{"compound": "tetragonal CsBe4As3", "space_group": "#123", "method": "HSE", "calculated bandgap energy [eV]": 1.1}
{"compound": "cubic CoFe7", "space_group": "#225", "method": "SevenNet-0 (machine-learned potential)", "volume [Å³ per atom]": 12}
{"compound": "WNiP", "space_group": "P-62m", "system": "-3.6% uniaxial strain along [0001]", "method": "MACE-MPA-0 (machine-learned potential)", "energy difference ΔE with respect to the unstrained lattice [meV/atom]": 6.306, "longitudinal stress in uniaxial tension (+) or compression (−) [GPa]": -4.498}
{"compound": "monoclinic ordered In0.25Al0.75As0.5P0.5", "space_group": "#6", "method": "r²SCAN", "remark": "doubtful", "effective mass of electrons [m_e]": 0.33}
{"compound": "monoclinic C12H8AgN5O3", "space_group": "#5", "system": "at 1.5 GPa", "method": "r2SCAN+D3(BJ)", "remark": "doubtful", "harmonic mean of the directional hole effective masses [m_e]": 3.972}
{"compound": "α-Li3N", "method": "AM05", "remark": "without LO-TO splitting", "highest Γ-point phonon frequency [cm-1]": 672}
{"compound": "CsRbPdSe2", "space_group": "Imm2", "method": "HSE", "density [g/cm³]": 5.100, "mean NN distance [Å]": 2.936}
{"compound": "trigonal NaFeO6I", "space_group": "#149", "system": "at 5 GPa", "method": "r2SCAN+SOC", "net spin moment [μ_B/atom]": 0.2}
{"compound": "NiAs-type BaO", "space_group": "#194", "system": "at 4 GPa", "method": "TASK", "remark": "doubtful", "harmonic mean of the directional hole effective masses [m_e]": 0.946}
{"compound": "rhombohedral ScHf3Co8", "space_group": "#160", "method": "MACE-MPA-0 (machine-learned potential)", "E_f [eV per atom]": -0.4}
{"compound": "rhombohedral CaTiH6", "space_group": "#166", "method": "WC", "remark": "doubtful: it relaxed to a cell whose proportions differ from the given one's by over 8%", "volume [Å³ per atom]": 9}
{"compound": "tetragonal BaCu2O2", "space_group": "#141", "system": "+2% uniaxial strain along [100]", "method": "r²SCAN", "calculated bandgap energy [eV]": 1.6}
{"compound": "tetragonal LaCoGe", "space_group": "#129", "system": "spins alternating (110) planes", "method": "HSE", "net spin moment [μ_B/atom]": 0.0}
{"compound": "tetragonal Nb7Sn", "space_group": "#139", "system": "+2.4% biaxial strain in the (110) plane", "method": "LDA", "calculated bandgap energy [eV]": 0.0}
{"compound": "Fe4Ti3Si", "space_group": "Im-3m", "system": "at 5 GPa", "method": "GGA-PBEsol", "volume [Å³ per atom]": 11}
{"compound": "LaPdAl", "space_group": "P-6m2", "method": "GGA-PBEsol", "volume [Å³ per atom]": 23}
{"compound": "trigonal Mg2Y3Ga", "space_group": "#164", "method": "GGA-PBEsol", "mean density of states in a window of roughly ±0.2 eV centred on E_F [states/eV per atom]": 0.976, "Voigt–Reuss–Hill shear modulus [GPa]": 30.02, "polycrystalline Young's modulus (Hill) [GPa]": 75.57, "c11 [GPa]": 108.3, "c12 [GPa]": 32.62, "c13 [GPa]": 17.95}
{"compound": "monoclinic InHOSe", "space_group": "#11", "method": "r²SCAN", "density [g/cm³]": 5.111, "mean NN distance [Å]": 1.640, "a [Å]": 6.066, "unit-cell edge length b [Å]": 3.797, "c [Å]": 6.359, "cell angle beta (conventional cell) [degrees]": 110.7}
{"compound": "tetragonal Tl2MnSnTe4", "space_group": "#121", "method": "GW (G₀W₀@r2SCAN)", "calculated bandgap energy [eV]": 1.1}
{"compound": "orthorhombic Hg3STe2", "space_group": "#44", "method": "WC", "Voigt–Reuss–Hill shear modulus [GPa]": 14.98, "polycrystalline Young's modulus (Hill) [GPa]": 41.03, "polycrystalline transverse sound velocity [km s⁻¹]": 1.386, "elastic Debye temperature θ_D [K]": 147.2}
{"compound": "cubic MoZn7", "space_group": "#225", "method": "r²SCAN", "volume [Å³ per atom]": 14}
{"compound": "orthorhombic SrCuSi2", "space_group": "#63", "method": "GGA-PBEsol", "mean density of states in a window of roughly ±0.2 eV centred on E_F [states/eV per atom]": 0.357}
{"compound": "hexagonal Nb3VTe8", "space_group": "#187", "method": "LDA", "remark": "doubtful", "volume [Å³ per atom]": 24}
{"compound": "monoclinic Cu2ZnSnSe2Te2", "space_group": "#5", "system": "+1.5% uniaxial strain along [001]", "method": "HSE", "calculated smallest valence-to-conduction band gap at the same k-point [eV]": 0.559}
{"compound": "orthorhombic Mg2AgF5", "space_group": "#63", "system": "-1% biaxial strain in the (001) plane", "method": "HISS+SOC", "volume [Å³ per atom]": 12}
{"compound": "tetragonal ordered GaP0.5As0.5", "space_group": "#115", "system": "on the lattice of In2PAs", "method": "GGA-PBEsol", "lowest zone-center optical phonon frequency (negative if imaginary) [cm-1]": 88.61}
{"compound": "Zr2Ir2GaAl", "space_group": "P-6m2", "method": "HSE", "calculated bandgap energy [eV]": 0.0}
{"compound": "orthorhombic Au4AgGa", "space_group": "#65", "method": "HSE", "volume [Å³ per atom]": 17}
{"compound": "orthorhombic NbPd3Pt5", "space_group": "#44", "method": "MACE-MPA-0 (machine-learned potential)", "Voigt–Reuss–Hill shear modulus [GPa]": 77.19, "polycrystalline Young's modulus (Hill) [GPa]": 208.3, "Poisson's ratio from the Hill-averaged bulk and shear moduli": 0.349, "isotropic aggregate V_P [km s⁻¹]": 4.518, "polycrystalline transverse sound velocity [km s⁻¹]": 2.173, "elastic Debye temperature θ_D [K]": 290.7}
{"compound": "monoclinic AgCrTe2", "space_group": "#8", "method": "rMGGAC", "remark": "not the ground state", "largest atomic spin magnetic moment [Bohr magnetons]": 3.242}
{"compound": "monoclinic GeSi5", "space_group": "#13", "system": "+3% biaxial strain in the (001) plane, other dimensions held", "method": "Tersoff (force field)", "energy difference ΔE with respect to the unstrained lattice [meV/atom]": 22.84, "mean in-plane stress (negative in compression) [GPa]": 5.598}
{"compound": "PdCu2Sn4", "space_group": "C2/m", "method": "PET-OMAD-S (machine-learned potential)", "remark": "without LO-TO splitting", "highest Γ-point phonon frequency [cm-1]": 195}